Simulation summary

Calculations on InGa3PAs3 (P3m1) with DFT-r2SCAN yield a cell volume per atom of 24 A^3/atom.